Formula & System & Theory & Remark & Energy of the transition state less that on the clean surface, both relative to the gas [eV] \\
\hline
SiI₃* → SiI₂* + I* on δ-Ni₂Si(100) (b < a < c), Ni-terminated, 13.4 Si nm⁻² precoverage & cell cross-section 1.05 nm^2 & optB88-vdW//rev-vdW-DF2 & the same calculation in rev-vdW-DF2 missed its lab check on clean surfaces' barriers; the surface itself rearranges; the clean surface's value is doubtful & 1.63 \\
the reaction Rh(acac)(CO)2* → Rh(CH3C(O)CHC(CH2)O)(CO)2* + H* on Rh(211) precovered with 11.2 B per nm² & 1.78 nm² cell, acac: acetylacetonate & r2SCAN+rVV10//rev-vdW-DF2 & the same calculation in rev-vdW-DF2 missed its lab check on clean surfaces' barriers; the slab's lower magnetic state isn't used; it binds differently on the clean surface & 0.88 \\
CH₃OH(ads) → CH₃O(ads) + H(ads) on Mo(321) at a (CH₃)₃CN precoverage of 3.0 nm⁻² & cell cross-section 1.67 nm^2 & r2SCAN+rVV10//rev-vdW-DF2 & the same calculation in rev-vdW-DF2 missed its lab check on clean surfaces' barriers; the layer has a lower arrangement that the search missed; the search may have missed a lower arrangement of the layer; the clean surface's cell may differ in width & 0.15 \\
Cl loss from WCl₆* to give WCl₅* and Cl* on the Si-terminated (112) facet of tetragonal-phase WSi₂ already covered by 6.4 Cl adatoms per nm² & cell cross-section 1.24 nm^2 & optB88-vdW//rev-vdW-DF2 & the same calculation in rev-vdW-DF2 missed its lab check on clean surfaces' barriers; the layer has a lower arrangement that the search missed; the barrier may be too high, as the path starts above the reactants' lowest state; the surface itself rearranges; the layer rearranges into a higher form than its reference, and a lower one may exist; may include a further rebuilding of the surface; it binds differently on the clean surface & 1.88 \\